DFT results

| Formula | Symmetry | Method | Calculated least direct gap [eV] |
|---|---|---|---|
| La3Al5O12 | Ia-3d | r2SCAN meta-GGA | 4.12 |